Simulation summary

1. C at the asymmetric 35.4° grain boundary (1 -4 1)/(-11 -4 5) (Σ27) in bcc Mo, lowest arrangement found, 3.17 solute atoms per nm²: LAK + Landauer transport (remark: the same calculation in r2SCAN missed its lab check on pure metals' clean boundaries; the solute changed the boundary's structure) solute-induced increase in specific grain boundary resistance 0.122 fΩ m², resistance–area product (RA) 1.12 fΩ m², average probability that an electron coming from the (1 -4 1) grain is reflected 57.2 %, average probability that an electron coming from the (-11 -4 5) grain is reflected 56.4 %, areal Landauer conductance 0.5080 ×10¹⁵ S/m²